First-principles data

hydroxylated α-Al2O3 (0001) facet with bridge-bonded OH at a surface concentration of 15.3/nm², F atom (bonded to Al; accepting 2 H bonds from O) of intact adsorbed AlMe2F, surface concentration Γ = 0.73 nm⁻²
functional: PBEsol ΔSCF on r²SCAN+rVV10 geometries
remark: its lab check passed, but had no case like this
binding energy E_b of the fluorine 1s level with respect to the vacuum level of the surface without adsorbates (calibrated to one measured line): 689.40 eV